Formula & Symmetry & System & Method & Computed smallest direct gap [eV] & measured \\
\hline
Al2 Bi1 La1 O6 & R32, no. 155 & - & DFT-PBEsol & 2.808 & - \\
RbF (rubidium fluoride) & Fm$\bar{3}$m, no. 225 & using the KF cell parameters & PBEsol+SOC & 6.547 & unstrained RbF (rock salt, Fm-3m): band gap = 10.3 eV (mostly low-temperature values) \\
O6 Pb1 Sr1 Ti1 Zr1 & P4mm, no. 99 & - & DFT-r2SCAN & 2.670 & - \\
In2Al3As5 & I-4m2 & +1.5% shear strain between [100] and [001] & DFT-PBE & 1.082 & - \\